Calculations on InGaAl2O6 (R3) (pressurized to 7.5 GPa) with DFT (LDA) yield a conduction-band effective mass of 0.32 m_0.
Calculations on Bi4PO4I (C2/m) ((001)-plane biaxial strain: +1.5%, cell clamped out of plane) with DFT-PBEsol (remark: doubtful: the gap is so narrow that the bands may be inverted) yield a conduction-band effective mass of 0.13 m_0.
With DFT-PBE, we obtain for BaAg2SnS4 (I222) (+4.5% shear strain between [100] and [010]) a conduction-band effective mass of 0.33 m_0.
Calculations on TiSi2O6 (C2) (uniaxial strain ε = +2% along [010]) with LAK (remark: doubtful) yield a conduction-band effective mass of 6.49 m_0.
With LDA (VWN), we obtain for potassium selenide (K2Se) (Fm-3m) (in the K2Te lattice) a conduction-band effective mass of 0.30 m_0.
Calculations on AlSb (F-43m) with r²SCAN+rVV10 yield a conduction-band effective mass of 0.30 m_0. Experiment gives AlSb (F-43m) an electron mass of 0.29 m_e (zincblende, conductivity).
Calculations on Ge2TeSe (Pmc2_1) with vdW-DF-C09 yield a conduction-band effective mass of 0.23 m_0.
Calculations on Sr3SiSe (P3m1) (pressurized to 1 GPa) with PBE+D3(BJ) yield a conduction-band effective mass of 0.33 m_0.
With DFT-PBE, we obtain for SnHfSiO6 (P2221) (P2221 order with 100% unlike pairs) a conduction-band effective mass of 0.75 m_0.
Calculations on chalcopyrite BeSiN2 (I-42d) (+1.6% uniaxial strain along [001], other dimensions held) with DFT-PBEsol yield a conduction-band effective mass of 0.38 m_0.
Calculations on W4S7Te (P3m1) (uniaxial strain ε = -3% along [11-20]) with PBE+D3(BJ) yield a conduction-band effective mass of 0.65 m_0.
With DFT (LDA), we obtain for InGa4N5 (I-4) a conduction-band effective mass of 0.13 m_0.
Calculations on ScBN2 (R3) with PBE+D3(BJ) yield a conduction-band effective mass of 0.42 m_0.
With DFT-PBE, we obtain for Al2TaNbN4O2 (P1) ((001) biaxial strain, ε = +2%) a conduction-band effective mass of 2.58 m_0.
With DFT (LDA), we obtain for Sb4S3Se3 (Pm) (uniaxial strain ε = +1% along [010]) a conduction-band effective mass of 0.38 m_0.
Calculations on Pb2ZrSnO6 (Pm) (in the Pb2ZrTiO6 lattice) with DFT-PBE yield a conduction-band effective mass of 0.55 m_0.
Calculations on BaCaAsI (Pmm2) with DFT-PBEsol yield a conduction-band effective mass of 0.31 m_0.
With PBE+D3(BJ), we obtain for Hf2S3Se (P3m1) a conduction-band effective mass of 0.57 m_0.
Calculations on h-boron nitride (uniaxial strain ε = -0.8% along [11-20]) with revPBE (remark: doubtful: the cell may not be fully relaxed) yield a conduction-band effective mass of 0.52 m_0.
Calculations on Ba2TiSnO6 (P4/mmm) (pressurized to 16 GPa) with PBE+U yield a conduction-band effective mass of 0.40 m_0.
With DFT-PBEsol, we obtain for InGa2AlO6 (R3) (+1.12% shear strain between [0001] and [11-20]) a conduction-band effective mass of 0.24 m_0.
Calculations on příbramite (copper antimony diselenide) ((001) biaxial strain, ε = +1.5%) with GLLB-SC yield a conduction-band effective mass of 0.37 m_0.
Calculations on SrSnTi2O6 (P4/mmm) (pressurized to 8 GPa) with DFT-PBEsol (remark: doubtful) yield a conduction-band effective mass of 0.58 m_0.
Calculations on HgZn3S4 (P3m1) with DFT (LDA) yield a conduction-band effective mass of 0.10 m_0.